First-principles data

Compound & Space group & System & Functional & Remark & Result \\
\hline
elementary step CH$_{3}$C(O)$_{2}$CHC(CH$_{2}$)O* + * → CH$_{3}$C(O)$_{2}$CHC(CH)O* + H* on Rh(100) & - & - & RPBE//rev-vdW-DF2 & not checked against measurements & energy change of the surface reaction, each species adsorbed on its own 0.29 eV \\
MgO & - & rhodium dopant on a magnesium site (Rh$_\text{Mg}$), net magnetization 1 μB (q = 0), 2 μB (q = -1) & r²SCAN & from an extrapolated curve; such barriers missed their lab check, and real ones can be far lower & classical activation energy for hole capture at charge -1, from the CC diagram 1.11 eV \\
adsorbate-free Cu (100) facet & - & N atom (bonded to N and O, and to Cu of the surface) of intact adsorbed N2O, at a coverage of 0.99/nm² & RPBE ΔSCF on r²SCAN+rVV10 geometries & at best metastable, as a reacted form is lower & N 1s core-level binding energy relative to E$_{F}$ (calibrated against one experimental peak) 399.77 eV \\
RuAl(001)/PbTiO$_{3}$(001)/RuAl(001) capacitor (P4mm film, Ru-terminated electrodes) under short-circuit boundary conditions & - & 16 cation planes thick, ending in TiO$_{2}$ below and PbO above, CsCl-type RuAl strained to fit the film, abrupt single-domain model, polarized toward the top interface & TASK on r²SCAN+rVV10 geometries & the same calculation in HSE06 missed its lab check; the electrode is strained by up to 8.0% & n-type Schottky barrier with polarisation pointing away from the interface 0.98 eV; n-type SBH (polarization into the interface) 0.61 eV; φ$_{Bp}$ at the interface where P points from the electrode into the film 1.57 eV; hole injection barrier at the electrode to which the polarization points 1.93 eV \\
the reaction SiClCH3* → SiCH3* + Cl* on Si-terminated Mo5Si3(110) & - & - & r²SCAN+rVV10//rev-vdW-DF2 & the same calculation in rev-vdW-DF2 missed its lab check & E$_{a}$ from the adsorbed reactant 0.80 eV \\
reaction CoCp2(g) + 10 O2(g) → Co(s) + 10 CO2(g) + 5 H2(g) & - & - & r²SCAN+rVV10//rev-vdW-DF2 & this method missed its lab check, putting depositions too far uphill & electronic contribution to the reaction energy -40.23 eV; Gibbs reaction energy at 200 °C, all gases at 1 bar each -42.67 eV; Gibbs reaction energy at 300 °C, all gases at 1 bar each -43.06 eV; Gibbs reaction energy at 400 °C, all gases at 1 bar each -43.48 eV \\
2H-WSe2 (P63/mmc) with Sb on 6.25% of the Se sites (2.0×10²¹ cm⁻³) & - & bulk layered crystal, periodic array of neutral dopants, at the undoped r2SCAN+rVV10 lattice, no spin-orbit coupling & TASK on r²SCAN+rVV10 geometries & the same calculation in HSE06 missed its lab check & calculated shift in band-gap energy when the undoped host is given as many holes, balanced by a uniform negative background charge 0.008 eV \\
a Si vacancy near the interface of SiO2 on Si0.75Ge0.25(001) strained to Si & - & 7.8 Å into the Si0.75Ge0.25 from interface 1, at a site bonded to 1 Ge + 3 Si & HSE & one site in one model; one charge is only metastable; this method missed its lab check & Fermi level above the amorphous SiO$_{2}$ VBM at which charge states +1 and 0 have equal formation energy 3.56 eV; E$_{C}$ − E$_{t}$ (+1/0, a-SiO$_{2}$) 3.92 eV \\
substitutional tungsten (W_Ga) with additional hydrogen near the a-HfO$_{2}$/a-InGaZnO$_{4}$ heterointerface & - & depth in a-InGaZnO$_{4}$ = 6.1 Å, relative to interface 1 & HSE & one site in one model & net magnetic moment (spin only) in charge state +3 1 Bohr magnetons; largest Hirshfeld-projected spin on any one atom, an W atom, charge state +3 0.74 Bohr magnetons \\
uncovered Al(110) substrate & - & recoil ejection of Al from the surface, Al launched straight out along the surface normal, E$_{recoil}$ = 5.462 eV, 11×Al-Al bonds, 1.28 Å under the highest atom, A = 0.90 nm², T = 0 K, one run & r²SCAN molecular dynamics & - & ΔE$_{pot}$ at 8.59 fs 0.40 eV; ΔE$_{pot}$ at 17.82 fs 0.92 eV; ΔE$_{pot}$ at 25.88 fs 0.95 eV; ΔE$_{pot}$ at 35.66 fs 0.93 eV; ΔE$_{pot}$ at 43.9 fs 1.20 eV; ΔE$_{pot}$ at 54.2 fs 1.74 eV \\
a-In-Zn-O (cation ratio In:Zn = 5:1) & - & O atom (bonded to 4 In; 3.09 Å from the defect) at interstitial H (charge -1; as a hydroxyl; nearest metals In at 2.5 Å, In at 2.6 Å, In at 2.6 Å, In at 2.8 Å and In at 2.9 Å) & HSE06 on r²SCAN geometries & such values missed their lab check; a learned potential made the glass; it may ionize in a larger cell; metals trap two of the electrons, and in HSE06 such forms are almost never as stable as charge +1 & C_Q(¹⁷O) 3.14 MHz \\
elementary step RhCl(CO)$_{2}$* → RhCl(CO)* + CO* on RhAl(110) (Al/Rh termination) precovered with 5.9 Cl per nm² & - & surface cell area 1.01 nm² & rev-vdW-DF2 & this method missed its lab check on clean surfaces' barriers & transition-state energy referenced to the vapor-phase reactant -1.42 eV; change in apparent activation energy relative to the clean surface, both measured from the gas phase 1.73 eV \\
rhombohedral perovskite LaAlO$_{3}$ & - & silicon dopant on an aluminum site next to the aluminum vacancy (Si$_\text{Al}$–V$_\text{Al}$), ground-state configuration in each charge state & HSE & rough, as the host's stress is far from linear; not checked against measurements & lowest principal value of the force dipole tensor at defect charge q = -2, Fermi level at the top of the valence band (positive when it dilates the crystal) 4.1 eV; second-largest principal value of the elastic dipole tensor P$_{ij}$ at q = -2 with the Fermi level at the valence band edge (positive sign for expansion) 5.0 eV; P$_{1}$ in the -2 charge state for E$_{F}$ = E$_{v}$ (elastic dipole principal values ordered P$_{1}$ ≥ P$_{2}$ ≥ P$_{3}$, positive for dilatation of the crystal) 6.0 eV \\
Hf & P6$_{3}$/mmc, No. 194 & Ti impurity & optB86b-vdW on r²SCAN geometries & the same calculation in r2SCAN missed its lab check on differences between solutes & equilibrium vacancy-mechanism diffusion activation energy Q, measured from its lowest-energy site 3.30 eV \\
heterostructure of monolayer PtS$_{2}$ on polar monolayer CuGaP$_{2}$Se$_{6}$ & - & √3×√3 on 1×1, 30° twist, polar layer lattice-matched by strain, its polarization P directed away from PtS$_{2}$, contact at its Cu-free surface & HSE06-D3(BJ) on r²SCAN+rVV10 geometries & not checked against measurements; the polarity is only the starting one, as the polar layer doesn't keep both & electrostatic potential step ΔV (upper minus lower vacuum) -0.268 V \\
InAlP2 & P-4m2 & Nb on Al's site & HSE & - & lowest stable charge state q -1 e \\
bilayer of a-La$_{2}$O$_{3}$ on top of a-HfO$_{2}$ & - & O atom (bonded to 4 La at 2.37 to 2.52 Å; 2.7 Å from the defect's centre; 3.1 Å into the amorphous La2O3 from the interface) at an O vacancy (charge +1; spin moment 1 μB; 3.5 Å into the amorphous La2O3 from the interface) in a stack & r²SCAN ΔSCF on HSE06 geometries & atoms' shifts narrowly missed their lab check; one small model of the interface; the mean of any spin-split line & O 1s binding energy shift with respect to the same atom without the defect 0.05 eV \\
AlN & - & silicon dopant on an aluminum site next to the aluminum vacancy (Si$_\text{Al}$–V$_\text{Al}$), charge 0, spin 1, about C1 symmetry, nucleus: Al with 4 N at 1.87 to 1.90 Å, 1.87 Å from the atom with the most spin & DD-PBE0 on HSE06 geometries & - & ²⁷Al nuclear quadrupole coupling constant (NQCC) 3.07 MHz; integrated spin magnetization in the atom's Voronoi volume 0.000 electrons \\
step MoCl$_{4}$* + Si* → MoCl$_{3}$* + SiCl* on Si-terminated tetragonal MoSi$_{2}$(112) at a pre-existing Si coverage of 16.9 per nm² & - & surface cell area 1.24 nm² & optB88-vdW//rev-vdW-DF2 & the same calculation in rev-vdW-DF2 missed its lab check on clean surfaces' barriers; the surface itself rearranges; the layer rearranges into a lower form than its reference; the layer has a lower arrangement that the search missed & barrier height from the separately adsorbed reactants 0.57 eV \\
Ni & Fm-3m, No. 225 & Br$_\text{i}$ migration, ferromagnetic state, at 1 bar HBr and 1 bar H$_{2}$, dilute-solution approximation, ignoring compound formation & RPBE + harmonic transition-state theory & not checked against measurements; the small cell strains the interstitial, raising its energy; the small cell strains the saddle, raising its energy & log₁₀[Φ/(atoms m⁻¹ s⁻¹)] at 100 °C -80.5; log₁₀[Φ/(atoms m⁻¹ s⁻¹)] at 400 °C -37.1; log₁₀[Φ/(atoms m⁻¹ s⁻¹)] at 800 °C -16.9 \\
Ir & Fm-3m & solute Si on the (111) surface, unreconstructed, with the B step (close-packed, with a triangular microfacet), on the vicinal (332) surface with terraces 12.5 Å wide, one Si per 8.1 Å of step, with Si attached to the step as an adatom & GGA-PBEsol & converged only to about 0.04 eV & work-function shift Δφ with respect to the clean surface -0.02 eV \\
initially bare Nb(110), after adsorbing 26.1 O per nm² & - & 0.92 nm² cell & r²SCAN+rVV10 & a rebuilt layer, which a real surface needn't reach; from a provisional projection & pre-modification mean ICOHP of the Nb-Nb back bonds that survive, at surface Nb that becomes bonded to 3 added O -1.88 eV; post-modification mean ICOHP of surviving Nb-Nb back bonds at surface Nb bonded to 3 added O -1.29 eV \\
a-In-Ga-O (cation ratio In:Ga = 1:5) & - & O atom (bonded to 3 Ga at 1.83 to 1.98 Å), pristine structure from quench run 3 & LAK on r²SCAN geometries & such values missed their lab check; a learned potential made the glass & C_Q(¹⁷O) 4.33 MHz \\
the transition state of the gas-phase silylation Ti(CH3)2Cp2 + SiH4 → Ti(SiH3)(CH3)Cp2 + CH4 & - & singlet path & ωB97X-D3(BJ) & - & bond-forming H···C distance 1.54 Å; MBO of the forming H–C bond 0.23 \\